Calculated properties

Calculations on hexagonal GaN (P63mc) with Zr substituting for 6.25% of the Ga atoms (2.7×10²¹ cm⁻³) (without spin-orbit coupling, periodic arrangement of neutral dopant atoms, undoped bulk r2SCAN cell dimensions) with LAK on r2SCAN geometries (remark: not checked against measurements; dopant states pin the Fermi level, so the carrier count is an estimate) yield a centroid of the lowest majority-spin Zr d-derived conduction-band level above the VBM of 4.28 eV, a bottom of the lowest majority-spin Zr d level in the conduction band, above the valence band edge of 4.15 eV, an E_top(lowest majority-spin Zr d, CB) − E_VBM of 4.37 eV, an electron occupancy of the lowest spin-up (majority) Zr d level in the conduction band of 32 % and a Zr-projected weight of the lowest spin-majority Zr d state in the conduction band of 68 %.